[r2SCAN meta-GGA] MoVSiGe3 (#8): mean distance from Ge to its 10 nearest neighbours = 2.682 Å, mean distance from Si to its 10 nearest neighbours = 2.672 Å
[r2SCAN meta-GGA] V3Sn5Ge (C2): mean distance from Ge to its 10 nearest neighbours = 2.909 Å, mean distance from Sn to its 10 nearest neighbours = 2.950 Å
[r2SCAN meta-GGA] ordered WSi0.5Ge1.5 (#38): mean distance from Ge to its 10 nearest neighbours = 2.723 Å